Compound; Case; Functional; Remark; Result
clean Co(0001); "surface Co atom (bonded to 9 Co, and to Mo of the adsorbate; 0.1 Å below the adsorbate-free surface's top heavy atom) beside the adsorbed product of the step MoO2Cl2 → MoO2Cl* + Cl*, coverage 1.19 per nm²"; r²SCAN ΔSCF on r²SCAN+rVV10 geometries; "its lab check passed, but had no case like this; the product may have lower forms; about the mean of a spin-split line"; "Co 2p3/2 BE shift from the substrate signal 0.17 eV; Co 2p3/2 CLS in the initial-state approximation, relative to the substrate peak 0.00 eV; relaxation contribution to the Co 2p3/2 chemical shift with respect to the substrate peak 0.17 eV"
CoSi2(111) without adsorbates, its outer trilayer consisting of one Co plane between two Si planes; "surface Co atom (bonded to 7 Si, and to Br of the adsorbate; 0.5 Å below the adsorbate-free surface's top heavy atom; one of 2 alike) beside reacted SiBr4 (split into Br2Si (on Co and Si) and 2 × Br (on Co and Si)), coverage 0.91 per nm²"; PBEsol ΔSCF on r²SCAN+rVV10 geometries; "its lab check passed, but had no case like this; other products may be lower"; Co 2p3/2 BE shift from the substrate signal -0.25 eV